First-principles data

Crystal  Space group  Functional  Result
C6H7NO2  P-1, No. 2  r2SCAN+rVV10  mean atoms-in-molecules (AIM) charge on C 0.35 e; mean atoms-in-molecules (AIM) charge on H 0.24 e; mean atoms-in-molecules (AIM) charge on O -1.20 e; mean atoms-in-molecules (AIM) charge on N -1.33 e
Ca3Pd2Al2  Pbcm, No. 57  r2SCAN  mean atoms-in-molecules (AIM) charge on Ca 1.34 e; mean atoms-in-molecules (AIM) charge on Pd -2.22 e; mean atoms-in-molecules (AIM) charge on Al 0.21 e
LaRh3Bi  Imma, No. 74  r2SCAN  mean atoms-in-molecules (AIM) charge on La 1.45 e; mean atoms-in-molecules (AIM) charge on Rh -0.51 e; mean atoms-in-molecules (AIM) charge on Bi 0.08 e
C12H17Cl2NO4  P-1, No. 2  r2SCAN+rVV10  mean atoms-in-molecules (AIM) charge on C 0.37 e; mean atoms-in-molecules (AIM) charge on H 0.11 e; mean atoms-in-molecules (AIM) charge on O -1.20 e; mean atoms-in-molecules (AIM) charge on N -1.07 e; mean atoms-in-molecules (AIM) charge on Cl -0.23 e
La3InCrS7  P1  r2SCAN  mean atoms-in-molecules (AIM) charge on La 1.95 e; mean atoms-in-molecules (AIM) charge on In 1.32 e; mean atoms-in-molecules (AIM) charge on Cr 1.19 e; mean atoms-in-molecules (AIM) charge on S -1.20 e
Zr3NbSn2C2  P3m1  r2SCAN  mean atoms-in-molecules (AIM) charge on Zr 1.59 e; mean atoms-in-molecules (AIM) charge on Nb 1.28 e; mean atoms-in-molecules (AIM) charge on Sn -0.91 e; mean atoms-in-molecules (AIM) charge on C -2.11 e
Mn2Pt3Ga  C2/m  r2SCAN  mean atoms-in-molecules (AIM) charge on Mn 0.97 e; mean atoms-in-molecules (AIM) charge on Pt -0.89 e; mean atoms-in-molecules (AIM) charge on Ga 0.74 e
RuPd3Al4  P4/mmm  r2SCAN  mean atoms-in-molecules (AIM) charge on Ru -2.49 e; mean atoms-in-molecules (AIM) charge on Pd -1.71 e; mean atoms-in-molecules (AIM) charge on Al 1.91 e
HfZrGe  P-62m, No. 189  r2SCAN  mean atoms-in-molecules (AIM) charge on Hf 0.86 e; mean atoms-in-molecules (AIM) charge on Zr 1.10 e; mean atoms-in-molecules (AIM) charge on Ge -1.96 e
Ba2ThTiS6  C2/m  r2SCAN+rVV10  mean atoms-in-molecules (AIM) charge on Ba 1.54 e; mean atoms-in-molecules (AIM) charge on Th 2.31 e; mean atoms-in-molecules (AIM) charge on Ti 1.93 e; mean atoms-in-molecules (AIM) charge on S -1.22 e
MgNiIn4  Cmcm  r2SCAN  mean atoms-in-molecules (AIM) charge on Mg 1.50 e; mean atoms-in-molecules (AIM) charge on Ni -0.95 e; mean atoms-in-molecules (AIM) charge on In -0.14 e
C12H24N3O12Sm  R3, No. 146  r2SCAN+rVV10  mean atoms-in-molecules (AIM) charge on N -1.31 e; mean atoms-in-molecules (AIM) charge on H 0.27 e; mean atoms-in-molecules (AIM) charge on Sm 2.32 e; mean atoms-in-molecules (AIM) charge on C 0.88 e; mean atoms-in-molecules (AIM) charge on O -1.29 e
Ti5CrIr4  P4/mmm, No. 123  r2SCAN  mean atoms-in-molecules (AIM) charge on Ti 1.43 e; mean atoms-in-molecules (AIM) charge on Cr -0.73 e; mean atoms-in-molecules (AIM) charge on Ir -1.61 e
Mg4PtCu  I422, No. 97  r2SCAN  mean atoms-in-molecules (AIM) charge on Mg 1.35 e; mean atoms-in-molecules (AIM) charge on Pt -3.56 e; mean atoms-in-molecules (AIM) charge on Cu -1.83 e
La3AgIn2  P4/mmm  r2SCAN  mean atoms-in-molecules (AIM) charge on La 1.21 e; mean atoms-in-molecules (AIM) charge on Ag -1.20 e; mean atoms-in-molecules (AIM) charge on In -1.21 e
CsRb2TaPo4  I-42m, No. 121  r2SCAN+rVV10  mean atoms-in-molecules (AIM) charge on Cs 0.74 e; mean atoms-in-molecules (AIM) charge on Rb 0.78 e; mean atoms-in-molecules (AIM) charge on Ta 1.31 e; mean atoms-in-molecules (AIM) charge on Po -0.90 e